Simulation summary

Ge3La2Zn6 (P-62m, no. 189) | r2SCAN | compression modulus: 82 GPa